Simulation summary

wurtzite BeO, magnesium incorporated on the beryllium sublattice, using elemental reference phases for the atomic chemical potentials by rev-vdW-DF2 with HSE06 band edges (remark: not converged with the cell's size; not checked against measurements) -> energy of defect formation with the Fermi level at the gap centre 1.56 eV, thermodynamically stable charge state at EF = E_VBM + Eg/2 0.00 e
2H-WSe2, fluorine incorporated on the selenium sublattice, using elemental reference phases for the atomic chemical potentials by HSE06 (remark: not checked against measurements) -> energy of defect formation with the Fermi level at the gap centre -0.15 eV, thermodynamically stable charge state at EF = E_VBM + Eg/2 0.00 e, E_f(q = +1, EF = E_VBM) -0.87 eV, E_f(q = 0, EF = E_VBM) -0.15 eV, E_f(q = -1, EF = E_VBM) 1.26 eV
rhombohedral Bi2Te3, gallium incorporated on the bismuth sublattice, using elemental reference phases for the atomic chemical potentials by HSE06 (remark: not checked against measurements) -> energy of defect formation with the Fermi level at the gap centre 0.19 eV, thermodynamically stable charge state at EF = E_VBM + Eg/2 0.00 e, E_f(q = 0, EF = E_VBM) 0.19 eV, E_f(q = -2, EF = E_VBM) 1.54 eV
rhombohedral LiNbO3 (R3c), tin incorporated on the lithium sublattice, using elemental reference phases for the atomic chemical potentials by rev-vdW-DF2 with HSE06 band edges (remark: not checked against measurements) -> energy of defect formation with the Fermi level at the gap centre 0.46 eV, thermodynamically stable charge state at EF = E_VBM + Eg/2 3 e
beta-Si3N4, zinc incorporated on the silicon sublattice, using elemental reference phases for the atomic chemical potentials by rev-vdW-DF2 with HSE06 band edges (remark: not checked against measurements) -> energy of defect formation with the Fermi level at the gap centre 3.19 eV, thermodynamically stable charge state at EF = E_VBM + Eg/2 -2 e
GaP, oxygen incorporated on the phosphorus sublattice, using elemental reference phases for the atomic chemical potentials by r2SCAN with HSE06 band edges (remark: not checked against measurements) -> energy of defect formation with the Fermi level at the gap centre -0.25 eV, thermodynamically stable charge state at EF = E_VBM + Eg/2 1 e
sinoite (Si2ON2), rhodium incorporated on the silicon sublattice, using elemental reference phases for the atomic chemical potentials by rev-vdW-DF2 with HSE06 band edges (remark: not converged with the cell's size; not checked against measurements) -> energy of defect formation with the Fermi level at the gap centre 7.56 eV, thermodynamically stable charge state at EF = E_VBM + Eg/2 -1 e
AlAs, erbium incorporated on the aluminum sublattice, using elemental reference phases for the atomic chemical potentials by HSE06 (remark: the guest's 4f shell is frozen; not checked against measurements) -> energy of defect formation with the Fermi level at the gap centre -0.11 eV, thermodynamically stable charge state at EF = E_VBM + Eg/2 0.00 e, E_f(q = 0, EF = E_VBM) -0.11 eV
CuAu-ordered GaAlAs2 (P-4m2), Rh on Ga's site, an ordered alloy, with the pure elements as reservoirs by HSE06 (remark: a hybrid suits this metal reservoir poorly; not checked against measurements) -> energy of defect formation with the Fermi level at the gap centre 1.76 eV, thermodynamically stable charge state at EF = E_VBM + Eg/2 -1 e, E_f(q = +2, EF = E_VBM) 1.36 eV, E_f(q = +1, EF = E_VBM) 1.42 eV, E_f(q = 0, EF = E_VBM) 1.87 eV, E_f(q = -1, EF = E_VBM) 2.68 eV
ScAl7N8 (Cm), Zr on Sc's site, an ordered alloy, with the pure elements as reservoirs by rev-vdW-DF2 with HSE06 band edges (remark: not checked against measurements) -> energy of defect formation with the Fermi level at the gap centre 0.65 eV, thermodynamically stable charge state at EF = E_VBM + Eg/2 1 e
3R-MoS2 (R3m), interstitial H, with the pure elements as reservoirs by rev-vdW-DF2 with HSE06 band edges (remark: a lower state may be missing; not checked against measurements) -> energy of defect formation with the Fermi level at the gap centre 1.40 eV, thermodynamically stable charge state at EF = E_VBM + Eg/2 1 e
monoclinic Ga2O3, interstitial iron, using elemental reference phases for the atomic chemical potentials by rev-vdW-DF2 with HSE06 band edges (remark: a lower state may be missing; an unsure finite-size correction; not checked against measurements) -> energy of defect formation with the Fermi level at the gap centre 1.71 eV, thermodynamically stable charge state at EF = E_VBM + Eg/2 3 e
GaAs, bromine incorporated on the arsenic sublattice, using elemental reference phases for the atomic chemical potentials by HSE06 (remark: not checked against measurements) -> energy of defect formation with the Fermi level at the gap centre 1.18 eV, thermodynamically stable charge state at EF = E_VBM + Eg/2 2 e, E_f(q = +2, EF = E_VBM) -0.18 eV
zincblende BAs, zirconium incorporated on the boron sublattice, using elemental reference phases for the atomic chemical potentials by HSE06 (remark: a hybrid suits this metal reservoir poorly; not checked against measurements) -> energy of defect formation with the Fermi level at the gap centre 3.72 eV, thermodynamically stable charge state at EF = E_VBM + Eg/2 1 e, E_f(q = +1, EF = E_VBM) 2.80 eV, E_f(q = 0, EF = E_VBM) 4.09 eV
ZnTe, interstitial nickel, using elemental reference phases for the atomic chemical potentials by HSE06 (remark: a lower state may be missing; a hybrid suits this metal reservoir poorly; not checked against measurements) -> energy of defect formation with the Fermi level at the gap centre 1.47 eV, thermodynamically stable charge state at EF = E_VBM + Eg/2 1 e, E_f(q = +1, EF = E_VBM) 0.31 eV, E_f(q = 0, EF = E_VBM) 1.50 eV
zincblende AlP (F-43m), interstitial copper, using elemental reference phases for the atomic chemical potentials by rev-vdW-DF2 with HSE06 band edges (remark: a lower state may be missing; not checked against measurements) -> energy of defect formation with the Fermi level at the gap centre 1.01 eV, thermodynamically stable charge state at EF = E_VBM + Eg/2 1 e
Dy2O3 (Ia-3), interstitial Ta, with the pure elements as reservoirs by r2SCAN with HSE06 band edges (remark: a lower state may be missing; an unsure finite-size correction; the guest's 4f shell is frozen; not checked against measurements) -> energy of defect formation with the Fermi level at the gap centre 2.27 eV, thermodynamically stable charge state at EF = E_VBM + Eg/2 5 e
GaN, interstitial copper, using elemental reference phases for the atomic chemical potentials by rev-vdW-DF2 with HSE06 band edges (remark: a lower state may be missing; not checked against measurements) -> energy of defect formation with the Fermi level at the gap centre 4.04 eV, thermodynamically stable charge state at EF = E_VBM + Eg/2 1 e
Ta3N5 (Cmcm), silicon incorporated on the tantalum sublattice, 8f site, CN = 6 (N), mean bond length 2.09 Å, with elemental-phase reservoirs by r2SCAN with HSE06 band edges (remark: not checked against measurements) -> energy of defect formation with the Fermi level at the gap centre 2.99 eV, thermodynamically stable charge state at EF = E_VBM + Eg/2 -1 e
ferroelectric LiTaO3, ruthenium incorporated on the lithium sublattice, using elemental reference phases for the atomic chemical potentials by rev-vdW-DF2 with HSE06 band edges (remark: not checked against measurements) -> energy of defect formation with the Fermi level at the gap centre 3.72 eV, thermodynamically stable charge state at EF = E_VBM + Eg/2 2 e
BN (F-43m), interstitial tantalum, using elemental reference phases for the atomic chemical potentials by HSE06 (remark: a lower state may be missing; not converged with the cell's size; the guest may have taken a host atom's site; a hybrid suits this metal reservoir poorly; not checked against measurements) -> energy of defect formation with the Fermi level at the gap centre 19.27 eV, thermodynamically stable charge state at EF = E_VBM + Eg/2 1 e, E_f(q = +1, EF = E_VBM) 16.38 eV
c-BP, interstitial magnesium, using elemental reference phases for the atomic chemical potentials by rev-vdW-DF2 with HSE06 band edges (remark: a lower state may be missing; not checked against measurements) -> energy of defect formation with the Fermi level at the gap centre 5.32 eV, thermodynamically stable charge state at EF = E_VBM + Eg/2 2 e
Pb2ZrTiO6 (R3m), interstitial sodium, using elemental reference phases for the atomic chemical potentials by rev-vdW-DF2 with HSE06 band edges (remark: a lower state may be missing; not checked against measurements) -> energy of defect formation with the Fermi level at the gap centre 0.59 eV, thermodynamically stable charge state at EF = E_VBM + Eg/2 1 e
FeSi-type RuSi, oxygen incorporated on the silicon sublattice, using elemental reference phases for the atomic chemical potentials by rev-vdW-DF2 with HSE06 band edges (remark: an unsure finite-size correction; not checked against measurements) -> energy of defect formation with the Fermi level at the gap centre 1.25 eV, thermodynamically stable charge state at EF = E_VBM + Eg/2 0.00 e